Computed values

Compound  Functional  Remark  Barrier height ΦBn [eV]  Barrier height ΦBp [eV]
MoP/H-terminated diamond(111) Schottky junction  r2SCAN with HSE06 band edges  this method failed its lab check  4.77  0.53